First-principles data

Calculations on a (001) slab of ScNb2O6 (space group No. 14) (8.5 Å thick film) with r2SCAN yield a surface energy of 0.98 J/m².
With r2SCAN, we obtain for a (100) slab of La3B2N4 (space group No. 71) (7.2 Å thick film) a surface energy of 1.39 J/m².
Calculations on a (010) slab of RhGeO4 (space group No. 65) (12.6 Å thick film) with SevenNet-l3i5 (machine-learned potential) yield a surface energy of 1.12 J/m².
With SG4, we obtain for a (10-10) slab of TiCu3Al2 (space group No. 194) (3.5 Å thick film) (remark: doubtful: it includes the strain energy of another functional's geometry) a surface energy of 2.03 J/m².
Calculations on a (100) slab of Sr2As (space group No. 139) (11.9 Å thick film) with PET-OMat-S (machine-learned potential) yield a surface energy of 0.33 J/m².
Calculations on a (010) slab of ordered Hg0.4Zn0.6S0.8Se0.2 (space group No. 8) (7.9 Å thick film) with HSE06 yield a surface energy of 0.30 J/m².
Calculations on a (001) slab of Pd6NiIn5 (space group No. 71) (12.9 Å thick film) with PBEsol yield a surface energy of 0.92 J/m².
Calculations on the (11-20) surface of Sc4Pd2AuIn (space group R-3m) (11.8 Å film) with WC (remark: doubtful: it includes the strain energy of another functional's geometry) yield a surface energy of 1.22 J/m².